Calculated properties

According to r²SCAN, Li3NiB3O7 in P-1 has a net moment of 0.14 μB per atom.
At the WC level, BaCaTi2O6 in P4/mmm (lattice parameters set to BaSrTi2O6 values) shows a theoretical smallest direct gap of 1.983 eV.
According to PET-OMat-S (machine-learned potential), Co2Pt2SiGe in P-6m2 has a volume of 13.5 Å³ per atom.
According to GGA-PBEsol, Cu2InAlO4 in P2/m has a hole mass (harmonic mean over directions) of 1.127 m_e, a shear modulus (Hill average) of 54.74 GPa, a Young's modulus (Hill average) of 146.9 GPa, a Poisson's ratio (Hill average) of 0.342 and a longitudinal speed of sound in a polycrystal of 6.229 km/s.
At the r²SCAN level, Ru6PtNiSi4 in Pm (remark: doubtful: it includes the strain energy of another functional's geometry) shows an energy of formation of -0.42 eV per atom.
At the SevenNet-l3i5 (machine-learned potential) level, Ga2Al2AsP3 in Fmm2 (-1% uniaxial strain along [010]) shows an energy relative to the unstrained cell of 0.677 meV/atom and a uniaxial stress, positive in tension of -1.012 GPa.
At the GGA-PBEsol level, Ni8GeSi7 in Pm shows a volume of 12.0 Å³ per atom.
At the GGA-PBE level, HfTiN2 in Pmmn (+1.5% biaxial strain in (001), no Poisson relaxation) shows a mean distance to the nearest neighbour of 2.191 Å, a shortest distance from Hf to its first shell of neighbours of 2.202 Å and a longest distance from Hf to its first shell of neighbours of 2.273 Å.